Calculated properties

1. H_i near the Si3N4/GaN interface, both polar faces of GaN, 3.7 Å from interface 1 on the GaN side, Ga-polar GaN(0001)/Si3N4, bound to 1 N in the +1 charge state and 2 Ga in the -1 state: HSE06 (remark: one site in one model; the H stays a proton, with its electrons on the stack's own atoms; its depth differs with its charge; this method missed its lab check) disproportionation energy U_eff for 2 D^q → D^(q+1) + D^(q−1), q = 0 -0.88 eV
2. reaction AlH(hfac)* → Al(hfac)* + H* on Al/Cu-terminated θ-CuAl2(101), hfac: hexafluoroacetylacetonate: rev-vdW-DF2 transition-state Al–H bond length for the bond being broken 2.60 Å, magnitude of the imaginary frequency at the transition state in the rigid-slab approximation 269 cm⁻¹, transition-state net Bader charge of the adsorbate -1.23 e, ΔZPE‡ (forward) -0.06 eV
3. SZn in F-43m, under uniaxial tension along [100], all other stress components relaxed: r²SCAN tensile Cauchy stress σ at a strain of 30% 24.0 GPa
4. CH3CH2I(ads) → C2H5(ads) + I(ads) on Mo(110) at a CO precoverage of 10.7 nm⁻², 1.12 nm² of surface per periodic cell: rev-vdW-DF2 (remark: this method missed its lab check on clean surfaces' barriers) activation energy from the adsorbed reactant 1.00 eV, reverse activation barrier from the separately adsorbed products 1.95 eV, transition-state energy referenced to the vapor-phase reactant 0.56 eV, transition-state energy relative to that on the clean surface, both referenced to the gas phase 1.72 eV
5. pristine GaN(10-10), F atom (in C5HF6O2; bonded to C, and to Ga of the surface) of reacted hexafluoroacetylacetone (enol) (split into C5HF6O2 (on Ga and N) and H (on N)), θ = 1.01 nm⁻²: PBEsol ΔSCF on r²SCAN+rVV10 geometries (remark: not checked against measurements; other products may be lower) ΔEB(F 1s) vs. F bonded to C in gas-phase Hhfac, mean of 3 alike atoms -2.01 eV
6. CoSi2 in Fm-3m, K migration by the vacancy mechanism, on Si's site, paired with a vacancy of Si: RPBE on r²SCAN geometries (remark: the same calculation in r2SCAN missed its lab check; an upper bound) activation energy of diffusion at a fixed vacancy concentration -0.53 eV
7. wurtzite ZnS containing 50 at.% magnesium relative to total cations, stress-free, single Zn24Mg24S48 special quasirandom structure, collective polarization reversal through the hexagonal-BN-like intermediate: LDA (remark: the same calculation in r2SCAN+rVV10 missed its lab check; real films switch at far lower fields) intrinsic coercive field from the maximum slope of the switching path, forward 24.8 MV/cm, intrinsic Ec from the steepest slope of the path (backward) 24.7 MV/cm
8. gaseous IrCp(vtms), name: (cyclopentadienyl)(vinyltrimethylsilane)iridium: ωB97X-D3(BJ) energy of zero-point vibrations 6.573 eV
9. [Fe(C6H6O7)(H2O)3] in aqueous solution, octahedral, quintet, ligand bound by 1 alcohol OH and 2 carboxyl O, protonated at carboxyl O and coordinated alcohol O; ligand, in any protonation state: citrate: ωB97M-V/SMD//B3LYP-D4 with no outer waters partial charge on Fe from IAO population analysis 1.42 e, intrinsic atomic orbital (IAO) charge of the citrato ligand -1.68 e, mean IAO charge of the aqua ligands 0.09 e, intrinsic atomic orbital (IAO) charge of the most positive hydrogen 0.435 e, spin population on Fe 3.78
10. C-type O3Y2, oxygen–oxygen complex (O(i)–O(i)), charge -1, spin 1/2, about C1 symmetry, nucleus: O with 4 Y at 2.22 to 2.29 Å, 2.78 Å from the atom with the most spin: DD-PBE0 on HSE06 geometries (remark: this charge is never the stable one) isotropic part of the ¹⁷O hyperfine tensor -5.19 MHz, anisotropic part b of the ¹⁷O hyperfine interaction (A∥ = a_iso + 2b) -4.72 MHz, ¹⁷O nuclear quadrupole coupling e²Qq/h -0.77 MHz, integrated spin magnetization in the atom's Voronoi volume 0.026 electrons
11. aqueous [RuO(C2O4)(H2O)3], octahedral, triplet, ligand bound by 2 carboxyl O; ligand, in any protonation state: oxalate: ωB97M-V/SMD//B3LYP-D4 with no outer waters partial charge on Ru from IAO population analysis 1.45 e, intrinsic atomic orbital charge on the oxalate ligand -1.33 e, mean IAO charge of the aqua ligands 0.18 e, q_IAO(O_oxo) -0.64 e, intrinsic atomic orbital (IAO) charge of the most positive hydrogen 0.448 e, spin population on Ru 1.21
12. 4H-CSi in P63mc, carbon-site fluorine adjacent to silicon-site vanadium, 4H polytype, charge +1, spin 3/2, on the hexagonal site of C and the quasi-cubic site of Si, about C1 symmetry, nucleus: Si with 4 C at 1.86 to 1.89 Å, 3.12 Å from the atom with the most spin: PBEsol on HSE06 geometries (remark: this charge is never the stable one; a state with opposed spins is lower; the ground state is unsure) integrated spin magnetization in the atom's Voronoi volume 0.022 electrons
13. 2H-AlN, platinum at an interstitial site (Pt(i)), direction-averaged value for charge-neutral defects: r²SCAN + T-matrix and Boltzmann transport (remark: this method missed its lab check) κL at room temperature with 1 × 10¹⁷ defects/cm³ 338 W m-1 K-1, κph (T = 300 K, n_def = 1 × 10¹⁸ cm⁻³) 309 W m-1 K-1, phononic thermal conductivity at room temperature with 1 × 10¹⁹ defects per cubic centimetre 214 W m-1 K-1, phonon thermal conductivity at room temperature and a defect density of 1 × 10²⁰ cm⁻³ 75.5 W m-1 K-1
14. dissociation of adsorbed PFO into adsorbed PO and F on Rh(100): optB88-vdW//rev-vdW-DF2 (remark: the same calculation in rev-vdW-DF2 missed its lab check) activation energy from the adsorbed reactant 0.97 eV
15. aqueous [VO(C6H5O2)2(H2O)2]⁺ ion, octahedral, singlet, ligand bound by 2 phenolic O and 1 phenolic OH, protonated at coordinated phenolic O and phenolic O; ligand, in any protonation state: catecholate: ωB97M-V/SMD//B3LYP-D4 with 12 explicit outer waters total outer-water charge (IAO) 0.45 e
16. the reaction Al(CH3CH(CH2)CH3)Cl* → AlCl* + CH3CH(CH2)CH3* on Al/Cu-terminated η2-CuAl(001) (axes b < c < a): r²SCAN+rVV10//rev-vdW-DF2 (remark: the same calculation in rev-vdW-DF2 missed its lab check; the saddle has no imaginary mode on a rigid slab) activation energy from the adsorbed reactant 0.77 eV
17. decomposition (CH3)2NNH2* → N(CH3)2* + NH2* at 1.9 (EtCp) nm⁻² precoverage on Ir(111), 1.61 nm² of surface per periodic cell: optB88-vdW//rev-vdW-DF2 (remark: the same calculation in rev-vdW-DF2 missed its lab check on clean surfaces' barriers; the clean surface's cell may differ in width) transition-state energy relative to that on the clean surface, both referenced to the gas phase 0.54 eV
18. amorphous GeSe, reaction Ge-Ge + CH3OH → Ge-OCH3 + H-Ge of one molecule with one Ge-Ge bond, at one 2.55 Å bond picked for a low transition state, with the attacked Ge bonded to 1 Se and 3 Ge, and the leaving Ge to 3 Se and 1 Ge at angles of 110°, 110° and 127° to the bond: r²SCAN on r²SCAN+rVV10 geometries (remark: not checked against measurements; a learned potential made the glass; other bonds change too) encounter complex energy relative to the infinitely separated molecule and glass 0.99 eV
19. Si in Fd-3m, Li interstitial at the interstitial-type Frank partial dislocation, Burgers vector 1/3⟨111⟩, line along ⟨110⟩, fault plane (111), core structure: 5/7 ring, with every atom fourfold, one defect per 15.4 Å of line: r²SCAN (remark: this method missed its lab check) Eb to the dislocation (q = +1, Eb > 0 attractive) 0.30 eV
20. amorphous oxide of In and Ga in the atomic ratio 2:1, O atom (bonded to 3 Ga; 2.78 Å from the defect) at an O vacancy holding one H (charge +1; as H on metal; the missing O was bonded to 2 In and 2 Ga; nearest metals Ga at 1.8 Å, Ga at 2.6 Å, In at 2.7 Å, Ga at 3.5 Å and Ga at 3.5 Å): r²SCAN (remark: such values missed their lab check; a learned potential made the glass; includes a lasting rearrangement of the glass) ¹⁷O C_Q 6.64 MHz, asymmetry parameter η of the electric field gradient tensor 0.33
21. gas-phase protolysis Ti(N(CH3)2)2Cl2 + CH3OH → Ti(N(CH3)2)(CH3O)Cl2 + HN(CH3)2: ωB97M-V//ωB97X-D3(BJ) (remark: this method missed its lab check on transition metals' reaction enthalpies) 298 K reaction enthalpy -56.4 kJ/mol, reaction Gibbs energy ΔrG at 100 °C and 1 bar -59.1 kJ/mol, reaction Gibbs energy ΔrG at 200 °C and 1 bar -59.2 kJ/mol, reaction Gibbs energy ΔrG at 300 °C and 1 bar -59.2 kJ/mol, reaction Gibbs energy ΔrG at 400 °C and 1 bar -59.0 kJ/mol
22. ligand loss from adsorbed Al(CH3CH(CH2)CH3)3I to adsorbed Al(CH3CH(CH2)CH3)2I plus adsorbed CH3CH(CH2)CH3 on D0₂₃ ZrAl3(110) with Al termination: rev-vdW-DF2 (remark: this method missed its lab check; an adsorbate has partly split; an earlier saddle may be higher; the saddle is mainly another motion than the bond's breaking) activation energy from the adsorbed reactant 0.80 eV
23. Al2Pt in Fm-3m, cubic fluorite phase, isotropic in-plane tensile strain in (111), stress-free along the normal: r²SCAN (remark: past the first instability in r2SCAN) volumetric strain under a biaxial strain of 20% 26.5 %, volumetric strain under a biaxial strain of 22% 29.9 %
24. a Si vacancy near the interface of Al2O3 on Si(001), 4.6 Å into the Si from interface 2, the lower (001) face of Si against Al2O3, at a site bonded to 4 Si: TASK (remark: one site in one model; a nearby site is lower; a lower state of another sort isn't counted; the same calculation in HSE06 missed its lab check) disproportionation energy U_eff for 2 D^q → D^(q+1) + D^(q−1), q = 0 1.13 eV